## cubic Laves phase LaAl2 [Fd-3m]
SevenNet-0 (machine-learned potential) results
energy of formation: -0.52 eV/atom
experimental value: formation enthalpy -36 kcal/mol (298 K)

## Ta2WMn [P4/mmm, #123]
DFT (PBEsol) results
energy of formation: -0.14 eV/atom

## Na2SrSeS [P3m1, #156], 3/3 superlattice
HSE06 hybrid DFT results
energy of formation: -1.59 eV/atom

## La2PdPtGa2N2 [P-4m2], 1 + 1 superlattice
r2SCAN meta-GGA results
energy of formation: -1.14 eV/atom

## Nb4Te4SeS [P2/m, #10], 2/2 superlattice
r2SCAN meta-GGA results
energy of formation: -0.73 eV/atom

## Ti6HfAl [P-3m1, #164], 2/2 superlattice
AM05 results
remark: doubtful: it includes the strain energy of another functional's geometry
energy of formation: -0.11 eV/atom

## ZrTiS4 [C2/m, #12]
r²SCAN+D3(BJ) results
energy of formation: -1.71 eV/atom

## AlTe [P63/mmc, #194]
mBEEF results
energy of formation: -0.19 eV/atom

## InBiSe2 [R-3m]
N12 results
energy of formation: -0.32 eV/atom

## NbCoSi [Pnma]
DFT (PBEsol) results
energy of formation: -0.81 eV/atom

## Zr2V3W [R-3m]
r²SCAN+rVV10 results
energy of formation: -0.01 eV/atom

## La2Pd2Ga4SiGe [Pmm2, #25], 1/1 superlattice
DFT (PBEsol) results
energy of formation: -0.76 eV/atom

## Zr2Si [I4/mcm, #140]
PET-OMat-S (machine-learned potential) results
energy of formation: -0.79 eV/atom
experimental value: formation enthalpy -49.8 kcal/mol (298 K)

## Sr2Cu2AlGaN2 [P4mm, #99], 1/1 superlattice
r2SCAN meta-GGA results
energy of formation: -0.55 eV/atom

## Sc2HfIn [P4/mmm, #123]
r2SCAN meta-GGA results
energy of formation: -0.28 eV/atom

## MgCdC3 [P2/c, #13], 2/2 superlattice
DFT (PBEsol) results
energy of formation: 0.63 eV/atom